{"formula": "Mo", "sg": "Im3̄m", "case": "Ti_Mo + H_i defect complex, 108-site cell, d_pair = 1.83 Å, 2 host neighbors in common, CN(H–Mo) = 3", "xc": "r2SCAN meta-GGA", "remark": "not checked against measurements", "binding energy (positive for attraction) [eV]": 0.245}
{"formula": "one Mo atom on free-standing pristine monolayer 1H-WSe2, at 2% biaxial tension", "xc": "HSE06+rVV10 on r²SCAN+rVV10 geometries", "remark": "the same calculation in r2SCAN+rVV10 missed its lab check", "maximum binding energy over all sites, relative to the free atom (positive = bound) [eV]": 2.58}
{"formula": "K adatom on freestanding 1H-MoS₂ (monolayer) with one Mo atom substituted by Nb", "xc": "r²SCAN+rVV10", "remark": "this method missed its lab check", "maximum binding energy over all sites, relative to the free atom (positive = bound) [eV]": 3.78, "penetration transition-state energy vs. free atom [eV]": 8.19, "energy of the K atom at its global minimum site, bulk K as reference [eV]": -2.86, "energy change on moving one K atom from the bulk to the transition state for crossing the sheet [eV]": 9.11, "ΔE_min (ref. adatom on pristine sheet) [eV]": -1.85, "energy difference between the penetration transition state and an adatom on the pristine sheet, positive if the transition state is higher [eV]": 10.12}
{"formula": "Rh", "sg": "Fm3̄m", "case": "O–O interstitial–interstitial complex, 108-site supercell, O–O distance 3.21 Å, no shared host neighbors, each O coordinated by 4 Rh", "xc": "RPBE on rescaled r²SCAN geometries", "remark": "not checked against measurements; the interaction reaches far, so further shells and periodic images may matter", "binding energy (positive for attraction) [eV]": 0.298}